compound & space group & system & functional & theoretical widest gap near the Fermi level [eV] & theoretical gap between filled and empty levels [eV] & observed \\
\hline
InGa3P2As2 & P-4m2 & - & r²SCAN & 1.123 & 1.123 & - \\
stannite copper zinc silicon sulfide & - & gallium substitutional on zinc, on 1 of 4 sublattice sites & PBEsol & 0.533 & 0.000 & undoped Cu2ZnSiS4 (orthorhombic, wurtzite-derived, Pmn21): band gap 3.04 eV \\